Computed values

Compound & Space group & System & Theory & Remark & Result \\
\hline
TiSi$_2$ & Cmcm, no. 63 & bound He–vacancy pair, with the vacancy on the Si site,, the lowest of the inequivalent Si sites, He next to 6 Ti and 6 Si & r²SCAN & not checked against measurements & E$_b$ of interstitial He to the vacancy (no ZPE, E$_b$ > 0 for attraction) 2.37 eV; ZPE-corrected binding energy of interstitial helium to the vacancy (positive for attraction) 2.43 eV \\
the reaction ZrI2* → ZrI* + I* on Al-terminated D023-ZrAl3(110) & - & - & r²SCAN+rVV10//rev-vdW-DF2 & this method puts whole depositions too far uphill & reaction energy E$_{rxn}$, non-interacting separate adsorbates 0.12 eV \\
lateral In diffusion within the coincidence-lattice interface of Cu(111) on N-terminated TiN(111) & - & matched at 4:3 surface cells, rotated by 30°, TiN strained by -2.4% and -2.4% & RPBE & the same calculation in r2SCAN missed its lab check; an idealized interface & E$_m$ of the substitutional In–Cu vacancy pair along [$\bar{1}$01] 0.65 eV; E$_m$ of the substitutional In–Cu vacancy pair along [1$\bar{2}$1] 0.65 eV \\
(111)-oriented BaF$_2$ surface & - & top Ba atom (originally bonded to 7 F) carrying 1 HCOO (the surface has 1 F fewer), 1.48 nm² cell & r²SCAN+rVV10 & - & Bader atomic charge of Ba 1.71 e; sum of the Bader charges of the ligands -0.88 e; displacement of the Ba atom toward the vacuum 0.02 angstrom; shortest barium–surface bond length 2.59 angstrom; number of surface atoms still bonded to the Ba atom 6 \\
Al$_2$O$_3$-covered Al$_{0.25}$Ga$_{0.75}$N(0001) & - & Al atom (bonded to 4 O at 1.77 to 1.88 Å; 2.0 Å from the defect's centre; 2.8 Å into the amorphous Al2O3 from the interface at the Ga face (0001) of Al0.25Ga0.75N) at an O vacancy (charge +1; spin moment 1 μB; 3.0 Å into the amorphous Al2O3 from the interface at the Ga face (0001) of Al0.25Ga0.75N) in a stack & HSE06 ΔSCF & atoms' shifts narrowly missed their lab check; one small model of the interface; the glass has partly ordered; the mean of any spin-split line; the frozen core made Al's shifts 12% off in test molecules & Al 2p CLS vs. the same atom with the defect absent 0.13 eV \\
amorphous In-Ga-Zn oxide (In:Ga:Zn = 1:1:2) & - & Ga atom (with a share of the trapped electrons; neighbours O at 1.92, 1.94 and 1.95 Å; nearest metal Zn at 2.51 Å; 1.69 Å from the defect) at an O vacancy holding one H (charge -1; as H on metal; the missing O was bonded to 1 Ga and 2 Zn; nearest metals Zn at 1.6 Å, Ga at 1.7 Å, Zn at 2.1 Å, Zn at 3.2 Å and Ga at 3.3 Å) & r²SCAN & not checked against measurements; a learned potential made the glass; it may ionize in a larger cell; metals trap two of the electrons, and in HSE06 such forms are almost never as stable as charge +1; without the cell's charged background, about 0.2 eV higher per unit of positive charge; with the core hole its sign may differ & initial-state Ga 1s binding energy relative to the average for gallium in the defect-free film -0.27 eV; Ga 1s BE shift (initial state only, same atom, defective minus pristine) -0.17 eV \\
diamond cubic Si & Fd-3m & interstitial Cu, neutral, 1 unpaired electron & PBEsol (partly with r²SCAN force constants) + T-matrix and Boltzmann transport & the same calculation in r2SCAN missed its lab check; leaves out scattering by the defect's spin or reorientation; sensitive to a small gap between the defect's levels & k$_L$ (300 K, defect conc. 1e17 cm⁻³) 130 W/m·K; lattice thermal conductivity at room temperature for a defect concentration of 1 × 10¹⁸ cm⁻³ 125 W/m·K; lattice heat conductivity for 1 × 10¹⁹ defects per cubic centimeter at room temperature 107 W/m·K; lattice heat conductivity for 1 × 10²⁰ defects per cubic centimetre at room temperature 64.7 W/m·K; lattice thermal conductivity at room temperature for a defect concentration of 1 × 10²¹ cm⁻³ 24.8 W/m·K \\
reaction 5 MoCl5(g) + 3 SiCl4(g) + 37/2 H2(g) → Mo5Si3(s) + 37 HCl(g) & - & - & r²SCAN+rVV10//rev-vdW-DF2 & this method missed its lab check, putting depositions too far uphill & electronic contribution to the reaction energy 10.00 eV; free energy of reaction, ΔG$_r$, at 200 °C and a partial pressure of 1 bar for each gas 2.60 eV; free energy of reaction, ΔG$_r$, at 300 °C and a partial pressure of 1 bar for each gas 1.05 eV; free energy of reaction, ΔG$_r$, at 400 °C and a partial pressure of 1 bar for each gas -0.48 eV \\
OH/H-terminated AlN(10$\bar{1}$0) (one OH per surface Al, one H per surface N) & - & etch step *NH + HCl(g) → Cl (held as an anion, near the surface but with no covalent bond to it) + *NH-H (HCl splitting its H-Cl bond), 0.93 nm² cell & HSE06-D3(BJ)//r²SCAN+rVV10 & the surface is metastable, as it has a lower form & theoretical pre-reaction bandgap of the thin slab with surface states 5.85 eV; highest occupied level of the slab relative to the vacuum level before reaction -7.55 eV; slab LUMO energy vs. vacuum before the reaction step -1.69 eV \\
GaN(0001), with three Cl for every four top Ga atoms & - & one impact of a neutral 50 eV Ar atom, incident along the normal, on a line that passes 1.65 Å from Cl 1.8 Å above the top and 1.91 Å from Cl 1.8 Å above the top, slab at 0 K & r²SCAN molecular dynamics & the total energy wasn't well conserved; one trajectory, not a mean & maximum recoil energy E$_r$,max of N slab atoms 5.47 eV; maximum recoil energy E$_r$,max of Ga slab atoms 26.79 eV; maximum recoil energy E$_r$,max of Cl slab atoms 5.09 eV \\
SiH$_3$N(CH$_3$)$_2$* → SiH$_2$N(CH$_3$)$_2$* + H* over Ni-terminated δ-Ni$_2$Si(100) (axes b < a < c) in the presence of 5.7 Cl per nm² & - & 1.05 nm² cell & harmonic transition-state theory on r²SCAN+rVV10//rev-vdW-DF2 & the same calculation in rev-vdW-DF2 missed its lab check on clean surfaces' barriers; the layer rearranges into a higher form than its reference, and a lower one may exist; may be too fast, as any rise to the separated fragments isn't counted & common logarithm of the reaction probability per surface collision from the gas phase at 300 °C, layer blocking not included 0.0 \\
α-cristobalite SiO2(101) with 2.4 OSiMe3 and 2.4 OH per nm² & - & band of the umbrella of CH3 bonded to Si (the higher in wavenumber of 2 such; 2 modes per cell) at the reacting site after the step O-H* + HfCl4 → O-HfCl3* + HCl, 1.6 nm² cell & rev-vdW-DF2 & such values missed their lab check in r2SCAN+rVV10; one of several forms of this termination; the product may have lower forms & harmonic vibrational frequency (intensity-weighted average) 1240 1/cm \\
the aqueous cleavage of the B-O bond of B(OH)2-OSi(OH)3 (a cluster model of borosilicate glass) by water & - & 4 further explicit waters, in pure water, associative path & PBE0-D3(BJ)/SMD//B3LYP-D4 & this method missed its lab check; the change with temperature is unreliable & per-bond log10 TST rate (rate in s⁻¹) in water alone at T = 80 °C 3.8; per-bond log10 TST rate (rate in s⁻¹) in water alone at T = 160 °C 3.5 \\
bare Ag(111) & - & ordered monolayer of the sulfonic acid C6H6O3S (R-SO3H → RSO3* + ½ H2, R = phenyl), 3.97 molecules per nm², 2 per cell & r²SCAN+rVV10 on rev-vdW-DF2 geometries & not checked against measurements & SAM formation energy per molecule vs the unfunctionalized surface and gas-phase precursor (negative if exothermic) -1.44 eV; substrate work function before coating 4.55 eV \\
Nb & Im$\bar{3}$m, no. 229 & cleavage along the (211) plane, with a stepped cut in a cell of 2.86 × 9.34 Å & RPBE on rescaled r²SCAN geometries & not checked against measurements; may be of another magnetic state & relaxed work of separation W$_{sep}$ for the lowest-energy structure found with r2SCAN (both surfaces combined) 4.30 J m-2 \\
3C-SiC & F-43m & Co on C's site, charge +2, 1 unpaired electron, Co relaxed off the site, like an interstitial beside a vacancy & r²SCAN & rough, as a distortion around the defect is nearly unstable & on-site IFC of Co (softest axis) 8.5 eV/Å²; on-site force constant of Co along the intermediate principal axis 19.6 eV/Å²; on-site spring constant k$_{max}$ of cobalt in the direction of greatest stiffness 22.7 eV/Å² \\